{"compound": "free-standing (100) film of 5 cation layers cut from body-centred tetragonal (P42/mnm) AlN", "system": "5.3 x 5.3 x 3.1 Å reference cell for hkl, uncovered surfaces", "method": "r2SCAN+rVV10", "remark": "not checked against measurements", "surface stress along the cell's 3.10 Å edge (positive if tensile) [N/m]": -2.58, "surface stress perpendicular to the cell's 3.10 Å edge (positive if tensile) [N/m]": -2.95, "magnitude of the shear surface stress along the cell's 3.10 Å edge [N/m]": 0.00}